First-principles data

Within DFT-r2SCAN, the N_i–Y_Al complex in AlN (defect charge of +3) is found to have a N Bader charge (one atom, 2.8 Å from the defect center) of -2.37 e, a N Bader charge (one atom, 2.9 Å from the defect center) of -2.37 e, an average net Bader charge of 2 nitrogen atoms at a distance of 3.1 Å from the defect centre of -2.25 e, an Al Bader charge (one atom, 3.1 Å from the defect center) of 2.40 e, an Al Bader charge (one atom, 3.3 Å from the defect center) of 2.40 e and a N Bader charge (one atom, 3.6 Å from the defect center) of -2.33 e.

A surface N atom (bonded to 2 Si, and to Si of the adsorbate; 0.2 Å below the adsorbate-free surface's top heavy atom) beside reacted SiHMe3 (split into C2H7Si (on N and Si) and CH3 (on Si)) on bare β-Si3N4(0001) (coverage 0.67 per nm²) was studied in r²SCAN on r²SCAN+rVV10 geometries (remark: the surface is metastable, as it has a lower form; other products may be lower), where its atoms-in-molecules (AIM) charge on N in the ground state equals -2.30 e and its Bader charge on core-ionised N, counting the hole's positive charge equals -1.72 e.